| Formula | System | Functional | Remark | ¹⁷O quadrupolar coupling constant C_Q [MHz] |
|---|---|---|---|---|
| amorphous InGaZnO4 of low density (4.75 g/cm³) | O atom (bonded to 1 In and 2 Ga at 1.81 to 2.18 Å), defect-free, quenched sample 8 | r2SCAN with semicore states | such values missed their lab check; a learned potential made the glass | 5.85 |
| amorphous 1:2:1 indium-gallium-zinc oxide | O atom (bonded to 2 In, 1 Ga and 1 Zn at 1.90 to 2.20 Å), defect-free, melt-quenched sample 4 | HSE06 on r2SCAN geometries | such values missed their lab check; a learned potential made the glass | -1.49 |